DFT results

polar Pca2₁ phase of HfO2 with 12.5 cat.% Ce, in-plane cell vectors of the polar phase's (001) plane scaled by -2% biaxial strain, own orientation of lowest energy, one special quasi-random Hf28Ce4O64 cell
functional: r2SCAN+rVV10
mean net Bader charge of Ce: 2.41 e
mean net Bader charge of Hf: 2.73 e
mean net Bader charge of O: -1.34 e